First-principles data

Within r2SCAN+rVV10, SnTe (tin telluride) [Pnma] is found to have an electron mass (along a) of 0.068 m_e, an electron mass (along b) of 0.95 m_e and an electron mass (along c) of 1.8 m_e.
Al3AsSe3 [Cm] was studied in r2SCAN+rVV10 shifted to the HSE06 gap, where its refractive index at 589 nm (along b) equals 2.61, its refractive index at 589 nm (at 23° from c) equals 2.63 and its refractive index at 589 nm (at 32° from a) equals 2.64.
Mg3Sn2 [R-3c] was studied in r²SCAN, where its electrons per atom (filled shells, Sn 5s) equals 1.7, its band centre from the Fermi level (filled shells, Sn 5s) equals -7.56 eV, its electrons per atom (filled shells, Sn 5p) equals 4.0 and its band centre from the Fermi level (filled shells, Sn 5p) equals -2.40 eV.
Within r²SCAN, Al₄Zr₂C₅ [R3̄m] is found to have a shear modulus of 138 GPa, a Young's modulus of 335 GPa, a Poisson ratio of 0.21, a density of 4.40 g/cm³, a hydrostatic bulk modulus of 193 GPa and a universal anisotropy index of 0.05.
Co₁₀WB₃ [Fm3̄m] was studied in r²SCAN, where its mean Bader charge (W) equals 0.83 e, its mean Bader charge (Co) equals 0.06 e and its mean Bader charge (B) equals -0.46 e.
NaKSe₃ [Cmc2₁] was studied in r2SCAN with spin–orbit coupling, where its r2SCAN gap with the coupling equals 1.05 eV.
kieserite-type ZnSeO₄·H₂O was studied in r²SCAN, where its electrons per atom (filled shells, Zn 3d) equals 10, its band centre from the valence band top (filled shells, Zn 3d) equals -3.77 eV, its electrons per atom (filled shells, H 1s) equals 0.4, its band centre from the valence band top (filled shells, H 1s) equals -7.22 eV, its electrons per atom (filled shells, Se 4p) equals 1.4 and its band centre from the valence band top (filled shells, Se 4p) equals -5.50 eV.
Al₇Rh₂Mg₃ [C2/c] was studied in r²SCAN, where its energy of formation equals -0.44 eV/atom.
ScNi2Sb [P63/mmc] was studied in r²SCAN, where its interband ε2 (3 eV) equals 15 and its interband ε2 (5 eV) equals 11.
Within r2SCAN with spin–orbit coupling, Li6MoN4 [P42/nmc] is found to have a valence spin splitting of 0.00 meV, a valence spin splitting coefficient α of 0.00 eV Å, a conduction spin splitting of 0.00 meV and a conduction spin splitting coefficient α of 0.00 eV Å.
CsSbH2Br8 [P-1] was studied in r2SCAN+rVV10, where its mean electron mass equals 2.30 m_e.
Within r2SCAN+rVV10, C16H30CrO4P2 [P-1] is found to have an electron mass (at 10° from a) of 6.7 m_e and an electron mass (at 8° from b) of 20 m_e.
SnInSmBr₆ [P312] was studied in r2SCAN+rVV10 shifted to the HSE06 gap, where its refractive index at 589 nm (across c) equals 2.24 and its refractive index at 589 nm (along c) equals 2.18.
Within r2SCAN+rVV10, PtYCsTe₃ [P2₁/m] is found to have a field gradient Vzz (Cs) of -3.33 ×10²¹ V/m², a field gradient's asymmetry (Cs) of 0.50, a quadrupole coupling size (Cs) of 0.276 MHz, a highest NQR line (Cs) of 0.058 MHz, a field gradient Vzz (Y) of -4.30 ×10²¹ V/m² and a field gradient's asymmetry (Y) of 0.41.
ThLi₂Cs₂Te₄ [C2/m] was studied in r2SCAN+rVV10 shifted to the HSE06 gap, where its refractive index at 589 nm (at 6° from c) equals 2.56, its refractive index at 589 nm (nearly perpendicular to the bc plane) equals 2.66 and its refractive index at 589 nm (along b) equals 2.75.
Within r²SCAN, UCe₄S₁₀ [I4/m] is found to have a magnetisation of 0.066 T.